Calculated properties

ScIn3Cr2O12 (Amm2) / r2SCAN (remark: doubtful) / directional harmonic mean hole mass ⟨1/m_h*⟩⁻¹: 1.458 mₑ
In₅AlAs₃PSb₂ (Pm) / r2SCAN / crystal density: 5.208 g/cm3 / ⟨d_NN⟩: 2.594 Å / lattice parameter a: 7.550 Å / b-axis length: 4.356 Å / lattice parameter c: 10.67 Å / angle β between the conventional lattice vectors a and c: 90.02 degrees
Hf₅CoZn₄ (P4/mmm), (110) slab, film thickness 6.8 Å / r2SCAN+rVV10 (remark: doubtful: it includes the strain energy of another functional's geometry) / surface energy per unit area: 2.12 J m⁻²
Y₂ZrO₅ (C2/c), neutral V_Y defect, 32-atom supercell / WC / net spin magnetic moment per cell: 3 μB / highest spin magnetic moment among all atomic sites: 0.800 μB
Ba₂AuCu (Amm2), (010) slab, film thickness 9.1 Å / HISS (remark: doubtful) / density of states N(E) averaged over approximately E_F ± 0.2 eV: 0.694 states/eV per atom
YRh₄CuGa₂ (P4/mmm) / PBEsol / density of states N(E) averaged over approximately E_F ± 0.4 eV: 0.513 states/eV per atom
MnSn₂O₂Cl₂ (C2/m) / rVV10 (remark: not the ground state) / cell volume per atom: 20.3 A^3/atom
Ti₄Ru₅Si (P4/mmm) / PBEsol / density of states N(E) averaged over approximately E_F ± 0.2 eV: 0.189 states/eV per atom / G_H: 119.0 GPa / E_Hill: 307.1 GPa / C11: 452.7 GPa / C12: 135.6 GPa / C13: 140.1 GPa